Simulation summary

HSE06 on r2SCAN geometries gives an O atom (neighbours Ga at 1.82 Å (which has 3 O), Zn at 2.01 Å (4 O), In at 2.06 Å (6 O); 2.92 Å from the defect) at an O vacancy (charge +1; the missing O was bonded to 1 Ga and 2 Zn; nearest metals Ga at 1.8 Å, Zn at 2.0 Å, Zn at 2.2 Å, Zn at 3.0 Å and Ga at 3.6 Å) in InGaZnO4 in a low-density amorphous state at 5.24 g/cm³ (remark: not checked against measurements; a learned potential made the glass; this form is never the stable one in HSE06) a Fermi contact coupling A_iso of ¹⁷O of -55.3 MHz, a smallest-magnitude ¹⁷O A-tensor principal component of -36.3 MHz, an intermediate-magnitude principal component of the oxygen-17 hyperfine interaction of -36.9 MHz and a principal ¹⁷O hyperfine coupling constant of largest magnitude of -92.5 MHz.